Computed values

With r2SCAN meta-GGA, we obtain for a neutral Al vacancy (next to 4 Cu and 4 Ni) in Ni3CuAl4 in Pmmm (32-atom cell) an average outward movement of the atoms coordinating the defect site of -0.122 Å and a maximum atomic displacement in the host lattice of 0.248 Å.
Calculations on neutral lanthanum on the palladium site (LaPd) in La₂Pd₆BSn in C2/m, #12 (30 atoms per supercell) with r2SCAN meta-GGA yield an average outward movement of the atoms coordinating the defect site of -0.002 Å and a maximum atomic displacement in the host lattice of 0.989 Å.